Simulation summary

formula, symmetry, method, remark, surface energy [J/m²]
(201) BaInSbF surface, P4/nmm, r2SCAN+rVV10, -, 0.35
(100) AgAlSi2As4 surface, I-42m, r2SCAN, -, 0.56
(10-1) Zn(OH)2·H2O surface, Cc, r2SCAN, may be polar, 0.60
(001) PbNb2O6 surface, C2/c, r2SCAN, -, 0.68